compound & symmetry & case & functional & remark & result \\
\hline
Ni2Pt2GeSi3 & Pm & - & PET-OMat-S (machine-learned potential) & - & volume 14 Å³ per atom \\
Nb3Sc & P2/m & -3% strain along the [100] axis, no transverse cell relaxation & DFT (PBEsol) & - & computed band gap 0.0 eV \\
Ni3VGeSi3 & Pm & - & LAK & doubtful: it includes the strain energy of another functional's geometry & energy of formation -0.2 eV per atom \\
Al2Ga2Sb3As & R3m & (11-20)-plane biaxial strain: -0.5% & DFT (PBE) & - & volume 28 Å³ per atom \\
LaTiO2Te & P4/mmm & - & LAK & doubtful & net moment 0.1 μB per atom \\
H2CdGeO4 & Pm & (001)-plane biaxial strain: -3% & GW (G₀W₀@PBE) & - & computed smallest direct gap 3.336 eV \\
W3MoSe8 & Pmm2 & - & rev-vdW-DF2 & - & lattice constant a 3.303 Å; lattice constant b 13.07 Å; lattice constant c 5.721 Å; density 8.598 g/cm³; mean distance to the nearest neighbour 2.544 Å \\
ZrSi4C5 & Imm2 & - & PET-MAD-S 1.6 (machine-learned potential) & - & volume 11 Å³ per atom \\
RhPbAs2 & R3m & under 4 GPa pressure & DFT (PBEsol) & - & density of states within about 0.2 eV of the Fermi level 0.562 states/eV per atom \\
Tl2Te5 & I4/m & - & DFT (PBEsol) & - & lowest optical phonon at the zone centre (negative if imaginary) 14.15 cm⁻¹ \\
InAlSb2 & R3m & - & DFT-LDA & - & computed smallest direct gap 0.527 eV \\
Na2KCrF6 & Fm-3m & - & SevenNet-l3i5 (machine-learned potential) & - & volume 17 Å³ per atom \\